First-principles data

- LaSn (space group Cmcm), neutral point defect Va_Sn, Sn-rich chemical potentials: r2SCAN formation energy 2.6 eV
- LaZn₃As₃ (space group Pnma), neutral point defect Va_La, La-rich chemical potentials: r2SCAN formation energy 4.8 eV
- Ni4Ge3Si (space group P21/m), neutral Si vacancy, Si-rich: r2SCAN formation energy 1.9 eV
- Mn₃P (space group I4̄), neutral point defect Va_Mn, 8g site at (0.18, 0.72, 0.49), under Mn-rich conditions: r2SCAN formation energy 1.0 eV
- AuAl₅Te₈ (space group P4̄2m), neutral point defect Va_Au, Au-rich chemical potentials: r²SCAN+rVV10 formation energy 0.1 eV
- BaErCuS3 (space group Cmcm), neutral S vacancy, site 4c at 0 0.94 0.25, S-rich: r2SCAN formation energy 4.2 eV
- MgAl₂O₄ spinel (space group Fd3̄m), neutral point defect Va_Al, Al-rich chemical potentials: r2SCAN formation energy 13.2 eV
- Y₂NiPt₃Si₄ (space group P4̄m2), neutral point defect Va_Y, Y-rich chemical potentials: r2SCAN formation energy 4.5 eV
- Sc₂Cr₄Si₅ (space group Ibam), neutral point defect Va_Cr, 8g site at (0, 0.31, 0.25), under Cr-rich conditions: r2SCAN formation energy 1.4 eV
- Ru₂Al₃ (space group I4/mmm), neutral point defect Va_Ru, Ru-rich chemical potentials: r2SCAN formation energy 2.6 eV
- rock-salt MgSe (space group Fm3̄m), neutral point defect Va_Mg, Mg-rich chemical potentials: r2SCAN formation energy 4.9 eV
- Mn₂₃C₆ (space group Fm3̄m), neutral point defect Va_Mn, Wyckoff 4a, (x, y, z) = (0, 0, 0), Mn-rich chemical potentials: r2SCAN formation energy 0.1 eV
- ordered GeSe₀.₅S₀.₅ (space group P2₁/m), neutral point defect Va_S, S-rich chemical potentials: r²SCAN+rVV10 formation energy 2.5 eV
- LaCo₅P₃ (space group Cmcm), neutral point defect Va_La, La-rich chemical potentials: r2SCAN formation energy 4.6 eV
- γ-In₂Se₃ (space group P6₁), neutral point defect Va_Se, Wyckoff 6a, (x, y, z) = (0.07, 0.35, 0.15), Se-rich chemical potentials: r²SCAN+rVV10 formation energy 1.5 eV
- Y₃SbO₇ (space group Cmcm), neutral point defect Va_Sb, Sb-rich chemical potentials: r2SCAN formation energy 10.9 eV
- Ca₃MoO₆ (space group R3̄), neutral point defect Va_Ca, Ca-rich chemical potentials: r2SCAN formation energy 9.5 eV
- Sr5Ga6O14 (space group P21/c), neutral O vacancy, site 4e at 0.23 0.58 0.65, O-rich: r2SCAN formation energy 4.4 eV
- Bi₂(SO₄)₃ (space group C2/c), neutral point defect Va_Bi, Bi-rich chemical potentials: r2SCAN formation energy 8.8 eV
- Bi12SiO20 (space group I23), neutral Bi vacancy, Bi-rich: r2SCAN formation energy 5.5 eV
- LaY3S6 (space group P21/m), neutral La vacancy, La-rich: r2SCAN formation energy 8.9 eV
- LaPd2Ga2 (space group P4/nmm), neutral Ga vacancy, site 2c at 0.25 0.25 0.88, Ga-rich: r2SCAN formation energy 1.7 eV
- Cu2HgSnTe3S (space group Cm), neutral S vacancy, S-rich: r²SCAN+rVV10 formation energy 1.9 eV
- Ca₅Ge₄ (space group C2/m), neutral point defect Va_Ge, 4i site at (0.39, 0, 0.39), Ge-rich conditions: r2SCAN formation energy 1.8 eV